Simulation summary

[r2SCAN] orthorhombic CuS, r²SCAN geometry, a < b < c setting: G/A (ballistic) across (111) = 0.412 ×10¹⁵ S/m²
[LDA] zinc blende AlN co-doped with 8.33% Ca and 8.33% Si on the cation sites, stress-free, Al40Ca4Si4N48 SQS supercell, one configuration (remark: not checked against measurements): unit-cell parameter a = 4.390 angstrom
[RPBE//r2SCAN+rVV10] wurtzite-structure ZnO (10-10) facet taken from the bare state to a surface loading of 8.9 H atoms per nm², reaction 1/2 H2(g) → H(surface), surface unit cell of 1.34 nm² (remark: not checked against measurements): mean ΔE_rxn from zero up to this coverage = -0.21 eV, mean energy of reaction for raising the coverage from 6.0 per nm² to this value = -0.30 eV
[ωB97X-D3(BJ)] gas-phase reaction Si(CH3)3(N(CH3)2) + SiCl(OSiH3)3 → SiCl(CH3)3 + Si(OSiH3)3(N(CH3)2), second reactant: a molecular model of a chloride; surface modeled: silica: length of the first reactant's silicon–nitrogen bond undergoing reaction = 1.74 angstrom, Mayer bond order in reactant 1 of the Si–N bond involved in the reaction = 1.07, Hirshfeld partial charge on the Si atom of the first reactant = 0.41 e, length of the silicon–chlorine bond that reacts in the second reactant = 2.06 angstrom, Mayer bond order of the reacting Si-Cl bond in the second reactant = 1.12, q(Si) (Hirshfeld, reacting atom of reactant 2) = 0.57 e
[DD-PBE0] diffusion of the pair of substitutional Cr and a vacancy on Al sites in bulk corundum Al2O3, charge state of the defect: -3 (remark: not checked against measurements; no finite-size charge correction): diffusion barrier = 3.02 eV
[r2SCAN] tetragonal (P42/nmc) Hf0.5Zr0.5O2 with La on 3.12% of the cation sites, Gd on 3.12% of the cation sites and compensating vacancies on 1.56% of the O sites, stress-free, one quasi-random Hf15Zr15LaGdO63 cell (remark: not checked against measurements; the tetragonal cell is distorted, and is tetragonal only on average; the cell is held, and may deform if free): one third of the trace of the optical dielectric tensor = 4.84
[ωB97M-V/SMD//B3LYP-D4] aqueous cleavage of the Si-O bond of Si(CH3)3-OSi(OH)3 (a cluster model of a silylated oxide or low-k film) by water (helped by H2SO4), direct mechanism with no adduct intermediate, 3 additional explicit waters, preformed etchant complex at 1 mol/L (remark: this method missed its lab check): gas-phase electronic energy component of the Gibbs free energy of activation at 25 °C = -32.5 kJ mol⁻¹, continuum solvation contribution to the Gibbs energy of activation at 25 °C = 53.8 kJ mol⁻¹, ZPE contribution to ΔG‡ at 25 °C = 7.2 kJ mol⁻¹, thermal contribution to the activation enthalpy (excluding zero-point energy) at 25 °C = 1.6 kJ mol⁻¹, -TΔS term in the Gibbs free energy barrier at 25 °C = 52.7 kJ mol⁻¹
[PBEsol + Landauer transport] Sn solute at the Σ9 (114)[1-10] STGB in bcc Mo, substitutional (Mo replaced), solute loading 4.75 atoms per nm² (remark: the same calculation in r2SCAN missed its lab check on pure metals' clean boundaries; may not be converged): solute contribution to the specific grain boundary resistance = 0.281 fΩ m², resistance–area product (RA) = 1.12 fΩ m², average probability of electron reflection = 58.6 %, Landauer conductance per unit cross-sectional area = 0.5235 ×10¹⁵ S/m²
[r2SCAN] baddeleyite-type HfO2, pair made of a Sn atom occupying a Hf lattice site and an O-site vacancy (Sn(Hf)–V(O)), most stable configuration of each charge state (remark: not checked against measurements): defect relaxation volume in charge state +2 at EF = E_VBM = -0.3 Å³, relaxation volume (charge state +2, electron reservoir at the CBM) = 1.5 Å³, dE_f/dε_∥ ((001) biaxial strain, tension positive, charge state +2, EF = E_VBM) = 31 meV/%, strain derivative of the defect formation energy under uniaxial tension along [100], charge state +2, Fermi level at the VBM = 42 meV/%
[r2SCAN+rVV10] Al2SiO5 (amorphous), one H2 molecule, at the bottleneck of one simulation cell, within a ring of 4 Al, 4 Si and 8 O, centered 1.62 Å from the nearest atom of the unperturbed glass, shortest contact H···O 1.94 Å (remark: not checked against measurements; a learned potential made the glass): permeation energy barrier ΔE_perm (top of the easiest pathway through the glass, with the free gas as zero) = 1.28 eV, migration barrier from the lowest-energy site to the highest saddle point on the most favorable path through the glass = 1.41 eV, change in the permeation barrier due to zero-point motion = 0.16 eV
[ωB97M-V//ωB97X-D3(BJ)] the gas-phase dissociative electron attachment e⁻ + BH3(NH3) → BH2(NH3) + H⁻ (remark: not checked against measurements): thermodynamic threshold (T = 0 K) = 3.61 eV
[r2SCAN] Si at the coincidence interface of Mo(110) with Ti-terminated TiN(111), one solute atom per 0.98 nm², matched at 14:13 surface cells, rotated by 0.8°, TiN strained by 0.2% and -2.7% (remark: not checked against measurements; an idealized interface, with no sites tried inside the TiN): E_seg^FS, solute from a bulk substitutional site in Mo to the TiN fracture surface (negative = binding) = 0.10 eV
[HSE06] O vacancy–H complex near the amorphous Al2O3/bixbyite In2O3(001) interface, at a depth of 2.4 Å from interface 1 in bixbyite In2O3 (remark: one site in one model; not checked against measurements): H binding energy at fixed charge state q = +1 (free-atom reference, positive = bound) = 2.94 eV, E_bind(H) (isolated-atom reference, exothermic positive, EF = E_CBM of bixbyite In2O3) = 2.68 eV
[HSE06] a Ga vacancy with added 2 H near the interface of amorphous HfO2 on amorphous InGa3Zn2O8, 3.0 Å into the amorphous InGa3Zn2O8 from interface 1 (remark: one site in one model; includes a wider rearrangement of the stack; the passivant doesn't stay bonded at the defect; an unsure charge correction; not checked against measurements): ΔE of the passivation reaction with H2 molecules as reference, EF = midgap of a-InGa3Zn2O8 (ΔE < 0 exothermic) = -4.34 eV
[rev-vdW-DF2] free-standing 2H-MoTe2 monolayer with Ge at the Te site (remark: such values missed their lab check): (0/-) thermodynamic transition level above the valence band edge = 1.00 eV, (0/-) thermodynamic transition level below the conduction band edge = 0.10 eV, defect level ε(0/-1) with respect to the vacuum level = -4.08 eV, (-/2-) thermodynamic transition level above the valence band edge = 1.52 eV, (-/2-) thermodynamic transition level below the conduction band edge = -0.42 eV, defect level ε(-1/-2) with respect to the vacuum level = -3.56 eV
[B2GP-PLYP-D3(BJ)//ωB97X-D3(BJ)] gas-phase dissociative ionization e⁻ + AlH3(PMe3) → AlH2(PMe3) + H⁺ + 2 e⁻ (remark: not checked against measurements): thermodynamic threshold (T = 0 K) = 17.11 eV